Calculated properties

Within SevenNet-0 (machine-learned potential), Rb$_{2}$AsOF$_{5}$ [No. 107] is found to have an E$_{form}$ of -2.34 eV atom⁻¹. Within DFT-PBEsol, a neutral P vacancy (V(P)) (next to 3 Mo and 3 Ta) in tantalum tungsten molybdenum phosphide (Ta₂WMoP₄) [P6̄m2] (relative to the pure elements, supercell of 32 atoms) is found to have a defect formation energy of 3.86 eV. the Ag$_{2}$CdSiSeTe$_{3}$(010) surface [No. 8] (17.5 Å thick layer) was studied in DFT-r2SCAN, where its surface energy σ equals 0.36 J m-2. Within MS-B86bl, Bi$_{3}$Te$_{2}$Se$_{2}$ [No. 12] (remark: doubtful: it includes the strain energy of another functional's geometry) is found to have an E$_{form}$ of -0.19 eV atom⁻¹. Within DFT-PBEsol, the MoRuGe$_{4}$(100) surface [No. 11] (12.6 Å thick layer) is found to have a surface energy σ of 1.38 J m-2. Within DFT-PBEsol, a neutral Mg vacancy (4-fold site) in Mg4PdBi [C2/c] (24-atom cell) is found to have a density of electronic states g(E) within roughly 0.4 eV on either side of the Fermi level of 0.379 states/eV per atom. A neutral Ir vacancy in IrRh6Zn [P4/mmm] (32-atom cell) was studied in DFT (LDA), where its density of electronic states g(E) within roughly 0.4 eV on either side of the Fermi level equals 1.164 states/eV per atom. Within TM, the point defect $\mathrm{v_{Zn}}$[0] (next to 7 Pt, 1 Rh and 4 Zn) in RhPt$_{5}$Zn$_{6}$ [No. 10] (cell size N$_{atoms}$ = 24) is found to have a density of electronic states g(E) within roughly 0.4 eV on either side of the Fermi level of 0.333 states/eV per atom.